Q: What does BEEF-vdW give for NiSi₂Zr (space group Cmcm)?
A: The density of states within about 0.2 eV of the Fermi level is 0.203 states/eV per atom.

Q: What does DFT (PBEsol) give for a (110)-oriented SeSnTe surface (space group C2/m) (11.4-Å-thick slab)?
A: The density of states within about 0.2 eV of the Fermi level is 0.388 states/eV per atom.

Task: estimate the WC result for a (110)-oriented N₃O₂Zr₈ surface (space group C2/m) (11.0-Å-thick slab).
Answer: density of states within about 0.2 eV of the Fermi level 0.656 states/eV per atom

Task: estimate the optB88-vdW result for the (110) surface of ScZrIrAg (space group F-43m) (7.0 Å film).
Answer: density of states within about 0.2 eV of the Fermi level 0.767 states/eV per atom

Task: estimate the DFT (PBEsol) result for a (110)-oriented CoCuNiTi surface (space group P4mm) (6.3-Å-thick slab).
Answer: density of states within about 0.2 eV of the Fermi level 0.877 states/eV per atom, spin polarisation near the Fermi level -29.86 % and largest spin moment on one atom 0.609 μB

Q: What does DFT (PBEsol) give for the (001) surface of Ba2Sr2Zn (space group I4/mmm) (13.4 Å film)?
A: The density of states within about 0.2 eV of the Fermi level is 1.159 states/eV per atom.

Task: estimate the r²SCAN-L result for Cu₂RhSc (space group I4/mmm).
Answer: density of states within about 0.2 eV of the Fermi level 0.321 states/eV per atom and mean Fermi velocity 4.622 10⁵ m/s

Task: estimate the hybrid DFT (HSE06) result for the (100) surface of NiAgCu5 (space group I4mm) (6.6 Å film).
Answer: density of states within about 0.2 eV of the Fermi level 0.275 states/eV per atom

Q: What does WC give for a (010)-oriented Au₃Cu₂In surface (space group Cmmm) (6.5-Å-thick slab)?
A: The density of states within about 0.2 eV of the Fermi level is 0.307 states/eV per atom.

Q: What does hybrid DFT (HSE06) give for a (10-10)-oriented AlCo₃Hf₂ surface (space group P6₃/mmc) (4.3-Å-thick slab) (remark: doubtful: the cells may be in different spin or electronic states, so their differences needn't come from the stated change)?
A: The density of states within about 0.2 eV of the Fermi level is 0.517 states/eV per atom.

Task: estimate the BEEF-vdW result for Mg₂Rh₂Zn (space group P4/mbm) (remark: doubtful).
Answer: density of states within about 0.2 eV of the Fermi level 0.569 states/eV per atom

Task: estimate the optB88-vdW result for a (100)-oriented C₃Nb₂Ta surface (space group P4/nmm) (7.9-Å-thick slab) (remark: doubtful).
Answer: density of states within about 0.2 eV of the Fermi level 0.454 states/eV per atom

Q: What does hybrid DFT (HSE06) give for a (110)-oriented BaCuGa₂Pd surface (space group P4/nmm) (4.4-Å-thick slab)?
A: The density of states within about 0.2 eV of the Fermi level is 0.356 states/eV per atom.

Q: What does r²SCAN+SOC give for a (010)-oriented Mo₃TaTi surface (space group Fmm2) (4.5-Å-thick slab)?
A: The density of states within about 0.2 eV of the Fermi level is 0.991 states/eV per atom.

Task: estimate the HISS result for a (10-10)-oriented AlLa₆Te₂ surface (space group P-62m) (7.5-Å-thick slab).
Answer: density of states within about 0.2 eV of the Fermi level 1.137 states/eV per atom

Task: estimate the hybrid DFT (HSE06) result for a (110) slab of InSr₄Zn (thickness ≈ 8 Å, Cd substituted for the outermost In).
Answer: density of states within about 0.2 eV of the Fermi level 0.783 states/eV per atom

Q: What does HSE12s give for the (100) surface of TaNb2Mo5 (space group I4/mmm) (9.0 Å film)?
A: The density of states within about 0.2 eV of the Fermi level is 0.638 states/eV per atom.

Q: What does DFT (PBEsol) give for a (001)-oriented Se₈SiTa₄ surface (space group F-43m) (5.2-Å-thick slab)?
A: The density of states within about 0.2 eV of the Fermi level is 0.647 states/eV per atom.

Q: What does DFT (r2SCAN) give for a (110) film of MnAu8Cu2 (about 8 Å thick (on the ordered crystal's own axes), with Hg for the outermost Au)?
A: The density of states within about 0.2 eV of the Fermi level is 0.351 states/eV per atom and the largest spin moment on one atom is 4.418 μB.

Q: What does SCAN+rVV10 give for the (11-20) surface of SrCa8Pd6 (space group R-3) (8.6 Å film)?
A: The density of states within about 0.2 eV of the Fermi level is 0.289 states/eV per atom.

Q: What does DFT (r2SCAN) give for a (10-10) slab of AuCo₃Sn₂ (slab thickness of about 11 Å, indexed in the ordered cell, Sn atoms nearest the surface replaced with Bi)?
A: The density of states within about 0.2 eV of the Fermi level is 0.458 states/eV per atom, the spin polarisation near the Fermi level is -39.52 % and the largest spin moment on one atom is 1.933 μB.

Q: What does MS1 give for Au₃Pd₄Ta₂ (space group C2/m)?
A: The density of states within about 0.2 eV of the Fermi level is 0.297 states/eV per atom.

Task: estimate the MVS result for a (10-11)-oriented Ag₆Au₇ surface (space group R-3m) (13.9-Å-thick slab) (remark: doubtful: the k-mesh, or the interpolation on it, may be too coarse).
Answer: density of states within about 0.2 eV of the Fermi level 0.257 states/eV per atom

Task: estimate the r²SCAN+SOC result for the (11-20) surface of Sc2In2S (space group R-3m) (5.2 Å film).
Answer: density of states within about 0.2 eV of the Fermi level 0.772 states/eV per atom

Q: What does DFT (r2SCAN) give for the (010) surface of TiV2C (space group Cmcm) (4.3 Å film)?
A: The density of states within about 0.2 eV of the Fermi level is 1.069 states/eV per atom.

Q: What does hybrid DFT (HSE06) give for a (010)-oriented Ge₂PSc₆Te₃ surface (space group C2/m) (11.8-Å-thick slab)?
A: The density of states within about 0.2 eV of the Fermi level is 0.278 states/eV per atom.

Task: estimate the SCAN+rVV10 result for a (100) slab of CrTa₄ (t_film ≈ 7 Å, surface ∥ parent {210}_cubic).
Answer: density of states within about 0.2 eV of the Fermi level 1.087 states/eV per atom

Task: estimate the rVV10 result for a freestanding sheet of BiGaSnTe (space group R3m) (2-layer-thick film).
Answer: density of states within about 0.2 eV of the Fermi level 0.133 states/eV per atom

Q: What does DFT (r2SCAN) give for WC-type HfS (space group P-6m2)?
A: The density of states within about 0.2 eV of the Fermi level is 0.062 states/eV per atom.

Task: estimate the optPBE-vdW result for AgPt₂Sc₄Zn (space group R-3m).
Answer: density of states within about 0.2 eV of the Fermi level 0.681 states/eV per atom

Task: estimate the DFT (r2SCAN) result for a (10-10)-oriented Al₂HfPd₃ surface (space group P-3m1) (11.5-Å-thick slab).
Answer: density of states within about 0.2 eV of the Fermi level 0.471 states/eV per atom

Task: estimate the DFT (r2SCAN) result for La3IrAu (space group Cmcm).
Answer: density of states within about 0.2 eV of the Fermi level 0.803 states/eV per atom